First-principles data

With optPBE-vdW, we obtain for MgSc2GeO6 [P-6m2] (remark: without LO-TO splitting) a highest Γ-point phonon frequency of 765 cm-1.
With PET-MAD-S 1.6+D3(BJ) (machine-learned potential), we obtain for SnHg3Se2Te2 [#35] (remark: without LO-TO splitting) a highest Γ-point phonon frequency of 169 cm-1.
With r2SCAN, we obtain for BeCdSi2As4 [#82] (remark: without LO-TO splitting) a highest Γ-point phonon frequency of 472 cm-1.
Calculations on SnTiF6 (tin titanium fluoride) [#225] with LDA (remark: without LO-TO splitting) yield a highest Γ-point phonon frequency of 641 cm-1.
Calculations on GeSnSTe [R3m] with SevenNet-l3i5 (machine-learned potential) (remark: without LO-TO splitting) yield a highest Γ-point phonon frequency of 235 cm-1.
Calculations on Ca2BO3F [#167] with B3LYP (remark: without LO-TO splitting) yield a highest Γ-point phonon frequency of 1219 cm-1.
With GFN1-xTB (tight binding), we obtain for Ge3Si [#11] (+1% isotropic strain within the (001) plane) (remark: without LO-TO splitting) a highest Γ-point phonon frequency of 411 cm-1.
With r2SCAN, we obtain for UIr3B2 (uranium iridium boride) [#191] (uniaxial strain ∥ [0001]: +1%) (remark: doubtful; without LO-TO splitting) a highest Γ-point phonon frequency of 612 cm-1.
Calculations on HfTaGe (hafnium tantalum germanide) [#139] with PET-OMat-S (machine-learned potential) (remark: without LO-TO splitting) yield a highest Γ-point phonon frequency of 228 cm-1.
Calculations on CdMgO2 (cadmium magnesium oxide) [#122] with SevenNet-0 (machine-learned potential) (remark: without LO-TO splitting) yield a highest Γ-point phonon frequency of 507 cm-1.
Calculations on IrSb (iridium antimonide) [#186] with PET-MAD-S 1.6 (machine-learned potential) (remark: without LO-TO splitting) yield a highest Γ-point phonon frequency of 224 cm-1.
Calculations on CoZn [Pmmn] with PBEsol (remark: without LO-TO splitting) yield a highest Γ-point phonon frequency of 279 cm-1.
With PBEsol, we obtain for the Co-Ni-Pd compound Co2NiPd [#129] (remark: without LO-TO splitting) a highest Γ-point phonon frequency of 277 cm-1.
With rVV10, we obtain for Ag2PdHg2Cl8 (silver palladium mercury chloride) [#12] (remark: without LO-TO splitting) a highest Γ-point phonon frequency of 329 cm-1.
Calculations on Ag2TcF6 (silver technetium fluoride) [#164] with PET-MAD-S 1.6 (machine-learned potential) (remark: without LO-TO splitting) yield a highest Γ-point phonon frequency of 593 cm-1.
Calculations on Na2Nb2Se3Te [#156] with r2SCAN (remark: without LO-TO splitting) yield a highest Γ-point phonon frequency of 301 cm-1.